Computed values

Crystal & Case & Functional & Remark & Nuclear quadrupole coupling constant C_Q of ¹⁷O [MHz] & Asymmetry ηQ of the quadrupole coupling tensor \\
\hline
a-InGaZnO4 at a low density of 5.53 g/cm³ & O atom (of a hydroxyl; neighbours Zn at 2.05 Å (which has 4 O), In at 2.16 Å (6 O), In at 2.57 Å (6 O); H at 0.968 Å; 0.97 Å from the defect) at interstitial H (charge +1; as a hydroxyl; nearest metals Zn at 2.4 Å, In at 2.6 Å, In at 2.7 Å, Ga at 2.9 Å and In at 3.4 Å) & HSE06 on r²SCAN geometries & such values missed their lab check; a learned potential made the glass; includes a lasting rearrangement of the glass & -6.06 & 0.20 \\